formula & case & functional & remark & ligand-uptake reaction energy [eV] \\
\hline
fluorine-passivated wurtzite ZnO(10-10) with 11.9 fluorine atoms per nm² & reaction Zn* + CH3CN(g) → Zn(CH3CN)* at a top Zn atom (originally bonded to 4 F and 1 O), surface area of 1.34 nm² per cell & RPBE//r2SCAN+rVV10 & not checked against measurements; the surface is metastable, as it has a lower form & -0.07 \\
fivefold-coordinated site on GaF$_3$(01-12) & reaction Ga(hfac)2* + F* + Hhfac(g) → Ga(hfac)3* + HF(g) at a top Ga atom (originally bonded to 5 F), surface area of 2.01 nm² per cell & r2SCAN+rVV10 & not checked against measurements; a state may be metastable; crowded by its periodic images & 0.67 \\
surface-fluorinated α-Al$_2$O$_3$(0001), 15.3 F nm⁻² & reaction Al* + F* + HI(g) → AlI* + HF(g) at a top Al atom (originally bonded to 3 O and 3 F), surface area of 1.37 nm² per cell & rev-vdW-DF2//r2SCAN+rVV10 & not checked against measurements & 1.84 \\
bare anatase TiO2(101) & reaction Ti* + Hhfac(g) → Ti(hfac)* + H* (on O) at a top Ti atom (originally bonded to 5 O), 1.55 nm² cell & HSE06-D3(BJ)//r2SCAN+rVV10 & not checked against measurements & -1.47 \\